Calculated properties

r2SCAN on r2SCAN+rVV10 geometries run on fluorinated wurtzite ZnO(10-10), with 11.9 F per nm², surface Zn atom (bonded to F and 2 O, and to Cl of the adsorbate; 1.0 Å below the adsorbate-free surface's top heavy atom) beside reacted SiCl4 (split into Cl3Si (on O) and Cl (on Zn)), coverage 0.75 per nm² (remark: the surface is metastable, as it has a lower form; other products may be lower) finished: initial-state Bader charge of Zn (no core hole) = 1.34 e, Bader charge on Zn in the core-hole state, including the charge of the hole = 1.91 e